Simulation summary

[PET-OMat-S (machine-learned potential)] Zn4AgLi3Pd4Ba4 (space group R3m, no. 160): bulk modulus = 36 GPa
[PET-OMAD-S (machine-learned potential)] Pt2W2NbSi6 (space group Cm, no. 8): bulk modulus = 197 GPa
[DFT-PBEsol] Al2PN (space group Cm, no. 8): bulk modulus = 130 GPa
[SevenNet-l3i5 (machine-learned potential)] Ag2ThRb2Se4 (space group C2/m, no. 12): bulk modulus = 25 GPa
[DFT-r2SCAN] BaHBrCl (space group Pm): bulk modulus = 30 GPa
[PET-MAD-S 1.6 (machine-learned potential)] HgLiCsF6 (space group P312, no. 149): bulk modulus = 26 GPa
[PET-OMAD-S (machine-learned potential)] VPt4 (space group I4/m): bulk modulus = 276 GPa
[DFT-HSE06] TlAgO2 (space group R-3m, no. 166): bulk modulus = 107 GPa
[rigid-ion Morse (force field)] SnSrBaO4 (space group Cmcm, no. 63): bulk modulus = 104 GPa
[rVV10] Sb2TeSeBr2 (space group Pm): bulk modulus = 27 GPa
[DFT-PBEsol] ZrRu2Ge2 (space group I4/mmm): bulk modulus = 183 GPa
[SevenNet-l3i5 (machine-learned potential)] KAgZrF6 (space group P312): bulk modulus = 21 GPa
[PET-OMat-S (machine-learned potential)] CoMgK2H6 (space group P-3m1, no. 164): bulk modulus = 18 GPa
[PET-MAD-S 1.6+D3(BJ) (machine-learned potential)] InSiS3 (space group P-31m, no. 162): bulk modulus = 37 GPa
[PET-OMat-S (machine-learned potential)] ZnCu2SiSSe3 (space group Cm, no. 8): bulk modulus = 67 GPa
[PET-OMat-S (machine-learned potential)] AlCo2Mo (space group Fm-3m, no. 225): bulk modulus = 179 GPa
[MACE-MPA-0 (machine-learned potential)] PbSn3Ir4 (space group Imm2, no. 44): bulk modulus = 157 GPa
[PET-MAD-S 1.6 (machine-learned potential)] Na6AsBi (space group P-6m2): bulk modulus = 20 GPa
[DFT-PBEsol] GaPdLa (space group P-62m, no. 189): bulk modulus = 89 GPa
[optPBE-vdW] ordered K0.5Rb0.5AgO2 (space group Amm2, no. 38): bulk modulus = 31 GPa
[DFT-r2SCAN] GaAlInBP4 (space group Pm, no. 6): bulk modulus = 88 GPa
[DFT-PBEsol] ordered LaSe0.8S0.2 (space group I4/mmm, no. 139): bulk modulus = 79 GPa
[DFT-HSE06] NiCo2Ir (space group P4/mmm, no. 123): bulk modulus = 186 GPa
[SevenNet-l3i5 (machine-learned potential)] Al4ZnNi (space group I4_1/amd, no. 141): bulk modulus = 90 GPa